First-principles data

Within DFT (r2SCAN), Y2Ni4Ga3Si (space group P-4m2) is found to have a D(EF) of 0.51 per eV per atom.